According to DFT-r2SCAN, a CuInP2S6-type monolayer of AgLaP2S6 (nonpolar reference, at the polar phase's lattice) (remark: not checked against measurements) has an E_rel (reference: polar phase) of 105.02 meV per 10-atom cell.